First-principles data

gaseous AsCl2(NHMe)⁻, doublet, anion of: dichloro(methylamino)arsine by ωB97X-D3(BJ) => shortest As–Cl bond length (central atom to ligand) 2.421 Å, longest As–Cl distance from the central atom to a ligand 2.571 Å, R_As–N 1.840 Å, Cl–As–Cl angle 176 deg, smallest Cl–As–N bond angle 85 deg, maximum Cl–As–N valence angle 91 deg